Calculated properties

DFT-r2SCAN predicts that tetragonal cesium azide has a formation energy per atom of -0.2 eV atom⁻¹. In the lab, it shows a formation enthalpy of -4.7 kcal/mol (298 K). r2SCAN+rVV10 predicts that monoclinic Zn3NiS5 (space group P21) has a formation energy per atom of -0.8 eV atom⁻¹. DFT-r2SCAN gives trigonal NaAlTe2 (space group P3121) a formation energy per atom of -0.8 eV atom⁻¹. r2SCAN+U gives tetragonal AgCuRhTiO4 (space group P4/nmm) a formation energy per atom of -1.3 eV atom⁻¹. DFT-r2SCAN gives orthorhombic NaTaNb2N4 (space group Pmma) a formation energy per atom of -1.2 eV atom⁻¹. r2SCAN+rVV10 predicts that tetragonal Sc24Ru12Cd5Zn7 (space group P4mm) has a formation energy per atom of -0.5 eV atom⁻¹. DFT-r2SCAN gives CrCo3Ga8 (space group P4/mmm) a formation energy per atom of -0.1 eV atom⁻¹. rev-vdW-DF2 gives Ta2MoS8 (space group Pban) a formation energy per atom of -0.7 eV atom⁻¹. DFT-r2SCAN predicts that trigonal CaIn2O2 (space group P-3m1) has a formation energy per atom of -1.7 eV atom⁻¹. r2SCAN+U predicts that monoclinic Ru2VO6 (space group P21/c) (ISPIN = 1) has a formation energy per atom of -1.7 eV atom⁻¹. DFT-r2SCAN gives tetragonal RbCr8O16 (space group P4/n) a formation energy per atom of -2.2 eV atom⁻¹. DFT-r2SCAN gives trigonal LiMgGaAlPbBi (space group P3) a formation energy per atom of -0.2 eV atom⁻¹.